First-principles data

orthorhombic BiLuO3 in Pnma
functional: DFT (r2SCAN)
ΔHf: -2.54 eV per atom

tetragonal La5GeSe4 in I4/m, neutral La vacancy defect (next to 2 Ge and 4 Se), relative to the pure elements, supercell of 30 atoms
functional: DFT (r2SCAN)
formation enthalpy: 3.36 eV